We ran DFT-HSE06 on a (1 0 0) slab of BaSn2O4H2 in No. 11 (O-terminated, with H beneath, from the bulk band edges) and found that its ionization potential is 5.66 eV.

When the F_O–B_Si center in alpha-quartz silicon dioxide is calculated with DFT-HSE06 (remark: the host may rearrange around F_O(0)), the association energy (> 0 is attractive) for neutral pair from neutral constituents is 6.77 eV.

When the V_Se defect in SnAg2Te2Se in No. 36 is calculated with r²SCAN+rVV10 with HSE06 band edges, the acceptor ionization energy (0/−1) is 0.11 eV, the (0/−1) charge transition level below the CBM is 0.43 eV, the (−1/−2) charge transition level above the VBM is 0.22 eV and the (−1/−2) charge transition level below the CBM is 0.32 eV.

When the (100) surface of MnGaGe in P4/nmm (ending in MnGaGe over MnGaGe) is calculated with DFT-r2SCAN, the surface formation energy is 1.04 J m-2.

When the Ge_P defect in MgP2 in No. 96 (site 8b at 0.2 0.72 0.44) is calculated with r²SCAN with HSE06 band edges, the (+1/0) charge transition level above the VBM is 0.43 eV, the donor ionization energy (+1/0) is 1.72 eV, the acceptor ionization energy (0/−1) is 1.18 eV and the (0/−1) charge transition level below the CBM is 0.98 eV.

When N vacancy in Sr2ZnN2 in I4/mmm is calculated with DFT-HSE06 (remark: further charges may be stable), the (+1/0) charge transition level above the VBM is 1.65 eV and the donor ionization energy (+1/0) is 0.02 eV.

When the (101) surface of W3Mo in Immm (ending in W over W and Mo and, on the other side, ending in W over Mo) is calculated with DFT-r2SCAN, the mean specific surface energy is 3.91 J m-2 and the tensile surface stress averaged over both faces and all in-plane directions is 3.5 N/m.

We ran DFT-r2SCAN on the Zr_La–Al_La center in A-type lanthanum(III) oxide and found that its metastable (+1/0) charge transition level above the VBM is 4.04 eV and its metastable acceptor ionization energy (0/−1) is 3.81 eV.

When Ge on In's site next to Sn on In's site in bixbyite In2O3 in Ia-3 is calculated with DFT-HSE06, the μ_spin(q = +2) is 0 μ_B.

We ran DFT-r2SCAN on a neutral La vacancy in La2RuRh3Si4 in P-4m2 (La-rich) and found that its formation energy is 4.29 eV.

When interstitial Pb in PbUO2(SeO3)2 in Pmc21 (in the growth that favours it most) is calculated with r²SCAN with HSE06 band edges (remark: further charges may be stable), the formation energy E_f of the defect with charge +2 for a Fermi level at the top of the valence band is -2.54 eV.

When the (001) surface of ZrMo2O8 in C2/m (ending in O over Mo, from the bulk band edges) is calculated with DFT-HSE06, the electron affinity (EA) is 5.50 eV.